First-principles data

Cd(Cu) in Cs5CuO2Te (P4/mmm, no. 123) (1 in every 4 substituted) was studied in PBE0, where its calculated largest energy gap near the Fermi level equals 1.383 eV and its max. atomic spin moment ms equals 0.037 μB.
Within r2SCAN+D4, the rubidium silver oxide RbAgO2 (C2/c, no. 15) is found to have a calculated largest energy gap near the Fermi level of 1.653 eV and a calculated ε(lowest unoccupied) − ε(highest occupied) of 1.653 eV.
Neutral Pd(Ca) in calcium palladium oxide CaPdO3 (Cmcm, no. 63) (30-atom supercell) was studied in DFT (r2SCAN), where its calculated largest energy gap near the Fermi level equals 0.605 eV and its calculated ε(lowest unoccupied) − ε(highest occupied) equals 0.605 eV.
Neutral Va(N) (next to 2 Al, 2 Ga and 2 Sc) in scandium gallium aluminum nitride Sc2Ga3AlN6 (P2/m, no. 10) (24-atom supercell) was studied in DFT (r2SCAN), where its calculated largest energy gap near the Fermi level equals 0.328 eV and its calculated ε(lowest unoccupied) − ε(highest occupied) equals 0.000 eV.
the cesium lanthanum bismuth selenide Cs2LaBiSe4 (P2/m, no. 10) was studied in DFT (r2SCAN), where its calculated largest energy gap near the Fermi level equals 2.009 eV and its calculated ε(lowest unoccupied) − ε(highest occupied) equals 2.009 eV.
Neutral In(Sb) (site 3 of 6) in indium aluminum antimonide InAl2Sb3 (Pm, no. 6) (48-atom supercell) was studied in DFT (r2SCAN), where its calculated largest energy gap near the Fermi level equals 0.902 eV and its calculated ε(lowest unoccupied) − ε(highest occupied) equals 0.000 eV.
Cs2GeCl5Br (I4mm) was studied in r2SCAN0 (remark: doubtful), where its calculated largest energy gap near the Fermi level equals 3.996 eV.
Nb(W) (next to 6 Se) in W3MoSe3Te5 (P3m1, no. 156) (1 in every 9 substituted) was studied in hybrid DFT (HSE06), where its calculated largest energy gap near the Fermi level equals 0.563 eV and its calculated ε(lowest unoccupied) − ε(highest occupied) equals 0.000 eV.